Formula; Space group; System; Theory; Remark; Result
Ru(0001) (clean surface); -; "reaction Ru(EtCp)(NC4H4) → Ru(EtCp)* + NC4H4* (Ru(EtCp)(NC4H4) = (ethylcyclopentadienyl)(pyrrolyl)ruthenium) at a full inhibitor layer of acetylacetone (enol) (bound by Hacac → C5H7O2* + ½ H2; 2.5 per nm²), 1.57 nm² of surface per supercell"; rev-vdW-DF2//r2SCAN+rVV10; "not checked against measurements; an unconfirmed saddle; the inhibitors move aside, over an unknown barrier; the top may be a constrained point on the way into the layer"; "transition-state energy (relative to the separated reactants) 1.08 eV; activation barrier (from the adsorbed state) 1.91 eV; shift of the transition-state energy by the inhibitor (inhibited less uninhibited surface, each at its best site) 4.25 eV"
adsorbate-free Mo(110) surface; -; ordered monolayer of the phosphonic acid C4H11O3P (R-PO(OH)2 → RPO3H* + ½ H2, R = butyl), grafting density 4.77 molecules/nm², 1 per simulation cell; rev-vdW-DF2; "this kind of calculation missed its lab check; such tilts were far too large"; tilt of the tails from the surface normal 41 degrees
bare p(2×2) buckled-dimer (100) surface of silicon modified by adding 0.8 HF per square nanometer; -; recoil ejection of H from the surface, single trajectory, H bonded to 1 surface Si atom and 0.07 Å lower than the highest atom, given 3.666 eV of kinetic energy along the outward normal, 1.18 nm² supercell, T = 0 K; r2SCAN molecular dynamics; -; "magnetic moment within the H's atomic spheres (at 2.15 fs) 0.00 μB; magnetic moment within the H's atomic spheres (at 4.98 fs) 0.00 μB; magnetic moment within the H's atomic spheres (at 9.26 fs) 0.32 μB; magnetic moment within the H's atomic spheres (at 15.41 fs) 0.36 μB"
tetragonal (P42/nmc) Hf0.5Zr0.5O2 with Co on 6.25% of the cation sites and compensating vacancies on 3.12% of the O sites; -; stress-free, one quasi-random Hf15Zr15Co2O62 cell; r2SCAN+rVV10; not checked against measurements; "Hill bulk modulus 199 GPa; Hill shear modulus 71 GPa"
HfO2; Pca21; Nb on Hf's site; DD-RSH-CAM; "the carriers may be the host's own; a charge may not be stable; this method missed its lab check"; lowest stable charge -5 e
aqueous conversion of [TiO(C2H4O2)(H2O)4]²⁺ (distorted octahedral, singlet, ligand bound by 1 carboxyl O, protonated at carboxyl O) to [TiO(C2H4O2)(H2O)5]²⁺ (pentagonal bipyramidal, singlet, ligand bound by 1 carboxyl O, protonated at carboxyl O); -; "balanced by liquid water; ligand, in any protonation state: acetate"; LC-ωPBE-D3(BJ)/SMD//B3LYP-D4 with no outer waters; not checked against measurements; standard Gibbs energy change at 25 °C 38.3 kJ/mol
EtCOOH adsorbed on α-cristobalite SiO2(101) with 2.4 OSiMe3 and 2.4 OH per nm²; -; adsorbed as the whole molecule, 0.61 per square nanometre; r2SCAN+rVV10; "not checked against measurements; distant slab atoms move, so it may depend on the cell's size; one of several forms of this termination; at best metastable, as a reacted form is lower in r2SCAN+rVV10"; adsorption energy (negative if bound) -0.86 eV
gas-phase dissociation SiMe2(NMe2)2 → SiMe2(NMe2) + NMe2; -; -; B2GP-PLYP-D3(BJ)//ωB97X-D3(BJ); not checked against measurements; bond dissociation energy at 0 K 4.08 eV